When NdTiO3 [Pnma] (at 600 K) is calculated with r2SCAN+U, the frequency below which heat is carried in 100 nm grains (50%) is 73 cm-1 and the frequency below which heat is carried in 100 nm grains (90%) is 334 cm-1. We ran r2SCAN+U on Sr2FeAl3O8 [P21] (at 600 K) and found that its frequency below which heat is carried in 100 nm grains (50%) is 55 cm-1 and its frequency below which heat is carried in 100 nm grains (90%) is 342 cm-1. We ran r2SCAN+rVV10 on tetragonal Al1 Cu2 Mn1 Te4 [#121] (at 300 K) and found that its frequency below which heat is carried in 100 nm grains (50%) is 41 cm-1 and its frequency below which heat is carried in 100 nm grains (90%) is 91 cm-1. We ran r2SCAN on hexagonal Ga1 In1 O5 Zn2 [#194] (at 600 K) and found that its frequency below which heat is carried in 100 nm grains (50%) is 97 cm-1 and its frequency below which heat is carried in 100 nm grains (90%) is 214 cm-1.